Formula; System; Functional; Remark; Result
Ag migration along the Σ5 (210)[001] symmetric tilt grain boundary in fcc Rh; -; r²SCAN; this method missed its lab check; "relative stability of substitutional Ag (energy above the lowest-energy Ag state there) 0.00 eV; excess energy of the Ag_Rh–V_Rh defect complex over the most favorable Ag state there 0.90 eV; excess energy of interstitial or interstitialcy Ag over the most favorable Ag state there 1.14 eV"
Ag diffusion along the coincident-site Ru(0001)/TiN(111) heterointerface (Ti-terminated TiN); 16:13 coincidence cell, rotation angle 13.9°, TiN strained by 0.3% and 0.3%; PBEsol; "the same calculation in r2SCAN missed its lab check; an idealized interface"; "relative stability of substitutional Ag (energy above the lowest-energy Ag state there) 0.00 eV; excess energy of the Ag_Ru–V_Ru defect complex over the most favorable Ag state there 1.53 eV"
silver interfacial diffusion at the coincidence-lattice interface of Cu(111) against Al-terminated Al2O3(0001) in its α phase; 13:4 coincidence cell, rotation angle 13.9°, Al2O3 strained by -4.2% and -4.2%; r²SCAN; "this method missed its lab check; an idealized interface; the cell's two interfaces act on each other across the thin layer"; relative stability of substitutional Ag (energy above the lowest-energy Ag state there) 0.00 eV